r2SCAN gives YZr5 in P-62m a number of interstitial electrons per formula unit of 0.05.
G0W0 from HSE06 gives cubic ruthenium diselenide (on the r2SCAN structure) a theoretical Eg^dir of 1.24 eV.
r2SCAN gives the 193Ir Mössbauer parameters of Mg2IrIn in P4/mmm an Ir Mössbauer ΔEQ of 2.96 mm/s, a Vzz(Ir) of 19.2 ×10²¹ V/m² and an electric field gradient asymmetry η at the iridium nucleus of 0.00.
r2SCAN predicts that vanadium monoxide in Pmmn has a velocity of the slowest spin waves of 23 km/s.